DFT results

PBEsol gives UAg2 (Cmcm) a magnetic moment per atom of 1.1 μB per atom.

HSE06 gives ordered Si0.5Sn0.5 (P-3m1) (uniaxial strain ε = +1% along [11-20]) (remark: doubtful) a calculated minimum direct energy gap of 0.786 eV.

TPSS predicts that ordered Ga0.6Al0.4As (I-4m2) (uniaxial strain ε = +3% along [100]) has an average electron effective mass of 0.06 m0.

WC predicts that Fe5Hf (F-43m) ((001) biaxial strain, ε = -1%) has a magnetic moment per atom of 1.6 μB per atom.

PET-OMat-S (machine-learned potential) predicts that Fe2Mn3Pt (P3m1) (remark: not the ground state) has a C44 of 92.80 GPa, a Poisson's ratio (Hill) of 0.187, a longitudinal sound velocity vl (polycrystalline) of 5.046 km/s, a polycrystalline transverse sound velocity of 3.131 km/s and a Debye temperature (elastic) of 450.9 K.

LDA predicts that Co4CuSn5 (P4/mmm) has a near-Fermi-level density of states (DOS, window half-width ≈ 0.2 eV) of 0.856 states/eV per atom, a spin polarization P close to the Fermi level of -40.00 % and a maximum local spin moment of 0.485 μB.

PBEsol gives CuNbO3 (P21/c) ((100) biaxial strain, ε = +1.6%) (remark: doubtful: two programs disagree under PBEsol) a median of the optical transition energies of 3.013 eV.

r2SCAN predicts that LaO12Sb2Sn2Y (P31m) (+2.25% equibiaxial strain in (0001), other strain components zero) has an energy relative to the unstrained structure of 15.47 meV atom⁻¹ and an average in-plane stress (tensile positive) of 7.987 GPa.